Simulation summary

crystal  space group  system  functional  remark  transverse elastic wave velocity in the polycrystal [km s⁻¹]  elastic-constant Debye temperature T_D [K]
monoclinic ordered CdSiP0.5As1.5  Cm, monoclinic  ordered, space group P1, 50% unlike pairs  PET-OMat-S (machine-learned potential)  -  2.386  273.5
tetragonal AlNi8  I4/mmm, tetragonal  -  r²SCAN  -  3.427  516.6
Pb2HgS2I2  C2/m  -  LDA  -  1.296  139.1
tetragonal ordered NbW0.25Mo0.75  I4/mmm, tetragonal  ordered, space group I4/mmm, 50% unlike pairs  PET-MAD-S 1.6 (machine-learned potential)  -  2.396  311.4
tetragonal Fe2Sr3O4I2  I4/mmm, tetragonal  -  r²SCAN  -  2.043  247.8
CoBi2O6  P-31m  -  r²SCAN  -  2.291  329.6
trigonal ordered CdSe0.5Te0.5  P3m1, trigonal  -  GGA-PBEsol  -  1.565  166.7
trigonal ordered MnSb0.5As0.25P0.25  P-3m1, trigonal  -  GGA-PBEsol  -  2.056  276.8
tetragonal PtCo5MoTa  P4/mmm, tetragonal  -  GGA-PBEsol  -  3.373  487.6
tetragonal Pt9Co2Mn  P4/mmm, tetragonal  -  r²SCAN  -  2.291  312.3
orthorhombic CuNb3  Cmmm, orthorhombic  -  r²SCAN  -  2.355  310.7
tetragonal UAsS  P4/nmm, tetragonal  -  GGA-PBEsol  -  2.543  314.7
orthorhombic sodium hexafluorohafnate (Na2HfF6)  Immm, orthorhombic  -  r²SCAN  -  2.507  360.2
orthorhombic Mn2TaB  Cmcm, orthorhombic  -  GGA-PBEsol  -  3.985  596.8
hexagonal chromium titanium aluminum carbide (TiCr2AlC2)  P63/mmc, hexagonal  -  GGA-PBEsol  -  5.109  764.4
orthorhombic ordered CdS0.25Se0.75  Pmm2, orthorhombic  -  GGA-PBEsol  -  1.706  190.3
CoAu2In2  P3m1  -  GGA-PBEsol  -  1.566  198.7
monoclinic Fe2Te3O12  P21/c, monoclinic  -  GGA-PBEsol  not the ground state  2.163  288.0
orthorhombic ordered Sn0.5Ge0.5AlP2  Amm2, orthorhombic  ordered, space group Amm2, 100% unlike pairs  PET-MAD-S 1.6 (machine-learned potential)  -  3.035  361.5
orthorhombic CaGeTe2  Imma, orthorhombic  -  PET-OMAD-S (machine-learned potential)  -  2.261  243.9
NaAgTa2N4  P1  -  PET-OMAD-S (machine-learned potential)  -  2.052  279.7
orthorhombic Mg3BeSeTe3  Amm2, orthorhombic  -  r²SCAN  -  2.160  234.7
triclinic PbIn2HgI3Cl  P-1, triclinic  ordered, space group P1, 47% unlike pairs  MACE-MPA-0 (machine-learned potential)  -  0.948  92.14
tetragonal ordered In0.8Al0.2P0.6As0.4  I-4m2, tetragonal  -  r²SCAN  -  2.735  307.6